* 3R graphite (C), nanosheet, layer number N = 1: rev-vdW-DF2 cleavage energy 0.4 J m⁻²
* zincblende AlAs, (110) facet, 10.0 Å thick layer: r2SCAN electron affinity χ 4.4 eV; vs experiment: AlAs (F-43m): electron affinity = 3.5 eV (300 K)
* ordered PtGe₀.₅Si₀.₅ [Pmma, no. 51], (100) facet, 9.9 Å thick layer: LDA (remark: doubtful: it includes the strain energy of another functional's geometry) γ_surf 1.1 J m⁻²
* InAlO3 [R32], neutral H interstitial, 40-atom cell, from the pure elements: LDA formation enthalpy 1.8 eV
* α-SnSe [Pnma], sheet, 2 layers: rVV10 average nearest-neighbour interatomic distance 2.779 Å, distance between the outermost atomic planes 8.854 Å, mean interlayer spacing ⟨d⟩ 5.928 Å
* ordered GaTe₀.₅Se₀.₅ [R3m, no. 160], nanosheet, layer count 4: LDA (remark: doubtful) electron affinity χ 4.2 eV
* 3R-MoS₂, nanosheet, layer count 3: non-SCC DFTB+LJ (tight binding) calculated band gap E_g 1.7 eV
* HfPtSe4 [P-3m1], P substituting for Se (next to 3 Pt), 1 in 16: r2SCAN+rVV10 (remark: doubtful: it includes the strain energy of another functional's geometry) substitutional energy 0.9 eV